PBEsol ΔSCF on r2SCAN+rVV10 geometries predicts that a Mo atom (in Cl2HMoO2; bonded to 2 O and 2 Cl, and to O of the surface) of the adsorbed product of the step O-MoOCl3* + H2O → O-MoOCl2(OH)* + HCl (earlier: MoOCl4 binds at O-H and loses Cl as HCl) on (101) face of alpha-cristobalite SiO2 carrying 4.9 hydroxyls per square nanometre as single silanols (at a coverage of 0.61/nm²) (remark: its lab check passed, but had no case like this; its calibration, in a metal, may not carry over; the product may have lower forms; less sure, as electrons probably drifted into a level that the hole pulls down; functionals disagree widely; less sure for a transition metal in a compound) has a Mo 3d5/2 core ionization energy (relative to the vacuum level of the surface with no adsorbate, calibrated using one experimental peak) of 238.52 eV.

r2SCAN+rVV10 predicts that MoO2Cl2 adsorbed on a full inhibitor layer of bis(dimethylamino)dimethylsilane (bound by SiMe2(NMe2)2 + H* → SiC4H12N* + C2H7N; 2.0 per nm²), less one molecule per cell, on amorphous TiO2 surface with an OH density of 4.1 nm⁻² (cell footprint 1.46 nm²) (remark: not checked against measurements; one patch of a glass that a learned potential made) has a non-dissociative adsorption energy (negative if bound) of -1.07 eV.

DFT (PBEsol) gives randomly placed interstitial C atoms in W (space group Im-3m) (12.0 per 100 lattice sites) a Fermi-level DOS per atom of 0.54 states/(eV atom).

RPBE//rev-vdW-DF2 predicts that Ta((CH3)3CN)(N(CH3)2)(NH3) adsorbed on N-terminated ε-TaN(10-11) (remark: the same calculation in rev-vdW-DF2 missed its lab check) has a formation energy relative to Ta(s), CH4(g), NH3(g) and H2(g) of 3.90 eV.